Computed values

| formula | symmetry | case | functional | result | experimental value |
|---|---|---|---|---|---|
| tetragonal Mn₂Co₄SnSb | P4/mmm, #123 | double counting: fixed, kelvin: 600 | PBEsol+DMFT at 600 K with a fixed double counting, paramagnetic | paramagnetic DMFT band gap 0.0 eV; maximum single-axis long-lived local moment of the paramagnetic phase from DMFT 3.6 μB; largest instantaneous local magnetic moment along one axis from DMFT 3.72 μB | - |
| trigonal Hg₂Pd₃VS₆ | P3̄m1, #164 | j: 0.2, double counting: fixed, kelvin: 600 | PBEsol+DMFT at 600 K with J = 0.2 eV and a fixed double counting, paramagnetic | paramagnetic DMFT band gap 0.0 eV; DMFT mass enhancement 1/Z 1.9; DMFT electronic specific heat coefficient per formula unit 41.6 mJ/(mol K²); maximum single-axis long-lived local moment of the paramagnetic phase from DMFT 1.0 μB; largest instantaneous local magnetic moment along one axis from DMFT 1.80 μB | - |
| ZrFe4P2 | P42/mnm | double counting: fixed, kelvin: 600 | PBEsol+DMFT at 600 K with a fixed double counting, paramagnetic | paramagnetic DMFT band gap 0.0 eV; DMFT mass enhancement 1/Z 2.1; DMFT electronic specific heat coefficient per formula unit 70.9 mJ/(mol K²); maximum single-axis long-lived local moment of the paramagnetic phase from DMFT 0.9 μB; largest instantaneous local magnetic moment along one axis from DMFT 1.96 μB | - |
| BaSrRu2O6 | I4/mmm | double counting: following, kelvin: 600 | PBEsol+DMFT at 600 K, paramagnetic | paramagnetic DMFT band gap 0.0 eV; DMFT mass enhancement 1/Z 2.4; DMFT electronic specific heat coefficient per formula unit 74.0 mJ/(mol K²); maximum single-axis long-lived local moment of the paramagnetic phase from DMFT 1.1 μB; largest instantaneous local magnetic moment along one axis from DMFT 1.82 μB | - |
| La2Co3O2Se4 | P-4m2 | double counting: following, kelvin: 600 | PBEsol+DMFT at 600 K, paramagnetic | paramagnetic DMFT band gap 2.1 eV; maximum single-axis long-lived local moment of the paramagnetic phase from DMFT 2.8 μB; largest instantaneous local magnetic moment along one axis from DMFT 2.83 μB | - |
| cubic Fe₃Co₄Al | Im3̄m, #229 | double counting: fixed, kelvin: 1200 | PBEsol+DMFT at 1200 K with a fixed double counting, paramagnetic | paramagnetic DMFT band gap 0.0 eV; maximum single-axis long-lived local moment of the paramagnetic phase from DMFT 2.3 μB; largest instantaneous local magnetic moment along one axis from DMFT 2.59 μB | - |
| MoNiP | P-62m | double counting: fixed, kelvin: 600 | PBEsol+DMFT at 600 K with a fixed double counting, paramagnetic | paramagnetic DMFT band gap 0.0 eV; DMFT mass enhancement 1/Z 1.2; DMFT electronic specific heat coefficient per formula unit 6.8 mJ/(mol K²); maximum single-axis long-lived local moment of the paramagnetic phase from DMFT 0.2 μB; largest instantaneous local magnetic moment along one axis from DMFT 1.76 μB | MoNiP (Fe2P type, P-62m): band gap 0 eV (a metal, no gap) |
| triclinic CoVO₃ | P1̄, #2 | double counting: following, kelvin: 600 | PBEsol+DMFT at 600 K, paramagnetic | paramagnetic DMFT band gap 0.0 eV; maximum single-axis long-lived local moment of the paramagnetic phase from DMFT 2.8 μB; largest instantaneous local magnetic moment along one axis from DMFT 2.85 μB | - |